Calculated properties

r2SCAN gives a Be_In-P_In pair in zinc blende InP (F-43m, #216) (ground-state structure at each charge state q) a lowest principal elastic dipole moment at charge -1 and EF = Ev (positive sign: defect expands the lattice) of -19.9 eV, an elastic dipole tensor, middle principal component, q = -1, EF at VBM, positive if the defect expands the lattice of -18.8 eV and a largest elastic dipole eigenvalue at charge -1, Fermi energy at the valence-band maximum (positive if the lattice expands) of -3.5 eV.
PBE0-D3(BJ)/SMD//B3LYP-D4 with 12 explicit outer waters gives the aqueous equilibrium [Fe(C4H5O6)(H2O)4]⁺ ⇌ [Fe(C4H4O6)(H2O)3] + H2O + H⁺ (ligand, in any protonation state: L-tartrate) (remark: the same calculation in ωB97M-V/SMD missed its lab check; the method's mean absolute error on like measurements is 2.2 log units) a pK_a at 25 °C of -0.7.
binary-encounter-Bethe (BEB) theory on G0W0 levels//ωB97X-D3(BJ) gives gaseous GeH2(CF3) (name: dihydrido(trifluoromethyl)germanium) (remark: not checked against measurements) an energy of the electron-impact ionisation cross-section maximum of 90 eV.
r2SCAN+rVV10 gives the band of the O-H stretch of hydrogen-bonded OH bonded to two Al (2 modes per cell) at the reacting site after the step O-SiMe3* + TiCl4 → O-TiCl3* + SiMe3Cl (earlier: SiMe3(NMe2) binds at O-H and loses NMe2 as HNMe2) on (0001)-oriented α-Al2O3 with a hydroxylated surface (15.3 bridging OH sites/nm²) (1.4 nm² supercell) (remark: such values missed their lab check in r2SCAN+rVV10; the product may have lower forms; rough for a hydrogen-bonded group) a ν_anh (Morse estimate) of 3529 cm^-1.
HSE06 on r2SCAN geometries predicts that a Zn atom (bonded to 4 O; to 3 O without the defect; 3.65 Å from the defect) at an O vacancy (charge +2; the missing O was bonded to 4 Zn; nearest metals Zn at 2.2 Å, Zn at 2.5 Å, Zn at 2.6 Å, Ga at 3.3 Å and Ga at 3.6 Å) in amorphous mixed oxide of indium, gallium and zinc in the atomic proportions 1:1:2 (remark: such values missed their lab check; a learned potential made the glass; the sign means little, as η is near 1) has an electric quadrupole interaction constant C_Q(⁶⁷Zn) of 33.0 MHz.
r2SCAN+rVV10//rev-vdW-DF2 gives CH3CHCH2* on Si-terminated CoSi2(111) precovered with 16.1 Si*/nm² (1.12 nm² surface supercell) (remark: the same calculation in rev-vdW-DF2 missed its lab check on clean surfaces) a surface binding energy of the adsorbate, Eb (negative if bound) of -1.50 eV and a change in adsorbate binding energy from the clean surface (positive = weakened, negative = strengthened) of -0.54 eV.
HSE06 on r2SCAN geometries predicts that an O atom (bonded to 4 Zn; 3.57 Å from the defect) at interstitial H (charge -1; as a hydroxyl; nearest metals Zn at 2.4 Å, Zn at 2.5 Å, Zn at 2.5 Å, Zn at 2.6 Å and In at 3.0 Å) in a-InZnO (In:Zn = 2:1) (remark: such values missed their lab check; a learned potential made the glass; it may ionize in a larger cell; metals trap two of the electrons, and in HSE06 such forms are almost never as stable as charge +1) has a ¹⁷O quadrupole coupling constant (C_Q) of 1.04 MHz.
TASK predicts that an N dangling bond (backed by three Ga) with added F near the interface of Si3N4 on the polar faces of GaN (1.1 Å into the GaN from interface 2, the N face, (000-1), of GaN against Si3N4) (remark: one site in one model; a lower structure may be missing; the passivant doesn't stay bonded at the defect; the defect moves or rebonds away from this site; a nearby site is lower; a lower state of another sort isn't counted; its depth differs with its charge; the same calculation in HSE06 missed its lab check) has an E(0/-1) − EV, with EV of GaN of 0.09 eV.
rev-vdW-DF2//r2SCAN+rVV10 gives the reaction SiHCl2* → SiHCl* + Cl* (decomposition of an adsorbed fragment; the group's Cl moves to a surface Si atom that is three or more bonds from its site, and its Si atom bonds to a surface Si atom that is two bonds from its site) at the two atoms of one dimer (Si-SiHCl2 and Si-H) on Si(001)-(2×1), bare except at the reaction site (surface cell area 2.36 nm²) (remark: r2SCAN+rVV10 missed its lab check on barriers; a state with two lone dangling bonds may have a lower, spin-polarized form; the reference surface relaxed to a lower form) a ΔE‡ of 0.53 eV and an activation energy for the back reaction of 0.81 eV.
RPBE at r2SCAN's lattice gives a P_Si-P_Si pair in sinoite (Si2N2O) (defect charge 0, C1 point symmetry) a d_min(P–N) at the defect of 1.546 Å.
RPBE on r2SCAN geometries gives a Be_Al center in intermetallic AuAl2 (Fm-3m, #225) (rich limits from the elemental reference phases or the onset of spontaneous vacancy formation, neglecting secondary compound phases) (remark: not checked against measurements) a defect formation energy of dissolved Be, Au-rich chemical potentials, bulk Be reference of 0.23 eV and a defect formation energy of dissolved Be, Al-rich chemical potentials, bulk Be reference of 0.85 eV.
PBEsol on HSE06 geometries predicts that a Ga_Al-Li_Al pair in wurtzite AlN (P63mc, #186) (charge -1, spin 1/2, about Cs symmetry, nucleus: Ga with 4 N at 1.92 to 1.97 Å, part of the defect, 1.93 Å from the atom with the most spin) (remark: the isotropic part lacks core polarization) has a ⁶⁹Ga isotropic hyperfine coupling of -68.1 MHz and a dipolar hyperfine coupling T(⁶⁹Ga) (A∥ = A_iso + 2T) of -1.32 MHz.
rev-vdW-DF2 on r2SCAN+rVV10 geometries gives the reaction Si-O + NH3 → Si-NH2 + H-O of one molecule with one Si-O bond in x = 1.5 composition of a-SiOₓ modeled by Si44O66 (for a single 1.64 Å bond selected for its low transition-state energy, attacked Si coordinated by 3 O and 1 Si, leaving O by 2 Si, Si–O–Si angle 141°) (remark: not checked against measurements; the glass is a bond-switching model) an energy of the molecular precursor state relative to the gas-phase molecule plus the empty glass of -0.49 eV.
PBE0-D4//rev-vdW-DF2 gives solid Fe(tmeda)(hfac)2 (molecular crystal, space group C2/c, 2 formula units per primitive cell) (remark: the same calculation in rev-vdW-DF2 missed its lab check on differences between like compounds; melting and decomposition are ignored; this method overstates metal-organics' vapor pressures, on average over tenfold; a very soft mode may overstate the entropy and pressure) a common logarithm of the equilibrium vapor pressure in Pa at 25 °C of 1.9, a common logarithm of the equilibrium vapor pressure in Pa at 50 °C of 3.2, a common logarithm of the equilibrium vapor pressure in Pa at 100 °C of 5.3, a common logarithm of the equilibrium vapor pressure in Pa at 150 °C of 6.9 and a T_subl at p_sat = 1 Torr of 303 K.
harmonic transition-state theory on optB88-vdW//rev-vdW-DF2 predicts that the bond scission of adsorbed Rh(CH2CHCH2)3 that gives Rh(CH2CHCH2)2(CH2CHCH)* and H* on rhodium (100) (remark: the same calculation in rev-vdW-DF2 missed its lab check on barriers; it probably has a faster way to split) has a log10 of the reactive sticking coefficient at 300 °C of 0.0.
PBEsol predicts that the band of the antisymmetric C-H stretch of CH3 bonded to N (the 3rd highest in wavenumber of 3 such; one mode per cell) at the reacting site after the step SiMe3(NMe2) → SiMe3* + NMe2* on bare (0001) surface of β-Si3N4 (1.5 nm² supercell) (remark: not checked against measurements; the product may have lower forms; rough, from few k-points) has an in-plane IR intensity per cell (x + y) of 100 km/mol.